formula; case; functional; remark; result
interstitial W in amorphous Ru70Ta30; largest interstitial voids as initial sites, relaxed, arithmetic mean over sites; r²SCAN; a learned potential made the glass; "Bader charge of W (at rest) 0.49 e; Bader volume of W (at rest) 14.8 Å³; magnetic moment of W (at rest) 0.0 μB; distance from W to its nearest atom (at rest) 2.43 Å"
reaction CN* → C* + N* on Si-terminated MnP-type RhSi(011) (axes b < a < c); -; r²SCAN+rVV10//rev-vdW-DF2; "the same calculation in rev-vdW-DF2 missed its lab check; the barrier may be too low, as DFT didn't follow the whole path"; activation barrier from the adsorbed reactant 3.52 eV
the aqueous cleavage of the Ge-O bond of GeCl2(OH)-OGeH3 (a cluster model of GeO2) by HF with H3O⁺; 3 further explicit waters, etchant at 1 mol/L, its parts already together, associative path; ωB97M-V/SMD//B3LYP-D4; "this method missed its lab check; in ωB97M-V/SMD it lies below a neighboring minimum, so is no barrier from that side"; Gibbs energy of the second transition state relative to the separated reactants (H transfer, 25 °C) 24.8 kJ/mol
gaseous (cyclopentadienyl)tris(dimethylamido)hafnium (HfCp(NMe2)3); Hf atom (bonded to 3 N and 5 C), in the isolated-molecule limit; PBEsol ΔSCF on r²SCAN+rVV10 geometries; "its lab check passed, but lacked some of these elements; less sure for a transition metal in a compound"; core-level Hf 4f7/2 binding-energy shift (relative to Hf bonded to 4 Cl in gaseous HfCl4) -3.72 eV
the gas-phase reaction GaCl2(OiPr) → GaCl(OiPr) + Cl; -; PBE0-D3(BJ); -; "Ga-Cl distance to the leaving ligand in the reactant 2.118 Å; total Wiberg-Mayer bond order to the leaving ligand 0.96; relaxed force constant of the bond that breaks 251 N/m; Bader charge on the leaving ligand in the reactant -0.57 e; electronic dissociation energy to unrelaxed fragments 415 kJ/mol"
gaseous SiH2(SH); name: dihydrido(sulfanyl)silicon; PBE0-D3(BJ)//ωB97X-D3(BJ); not checked against measurements; "vertical ionization energy 8.25 eV; adiabatic ionization energy 7.40 eV; vertical electron affinity 0.87 eV; adiabatic electron affinity 1.62 eV; anion vertical detachment energy 2.24 eV"
appearance of Cl⁺ from gaseous GaCl2(OH2) under electron impact (co-products: GaCl(OH2) + 2 e⁻); -; r²SCAN-D4//ωB97X-D3(BJ); not checked against measurements; thermochemical threshold energy at 0 K 15.58 eV
cuprite dicopper oxide; Ti atom occupying a Cu lattice site, Δμi = 0 for all elements, relative to the elemental phases; r²SCAN with HSE06 band edges; not checked against measurements; "formation energy with Fermi level in mid gap -1.28 eV; most stable charge with Fermi level in mid gap 1 e"